DFT results

Formula & Theory & log10(k$_{1}$/s⁻¹), forward step, T = 200 °C & log10(k$_{1}$/s⁻¹), forward step, T = 300 °C & log10(k$_{1}$/s⁻¹), forward step, T = 400 °C & log10 of the backward rate constant in site⁻¹ s⁻¹ at 300 °C and unit coverages \\
\hline
CNC(CH2)NC(a) → CH2CNC(a) + CN(a) on the ruthenium (0001) surface & harmonic transition-state theory on RPBE//rev-vdW-DF2 & 2.9 & 4.8 & 6.2 & 3.6 \\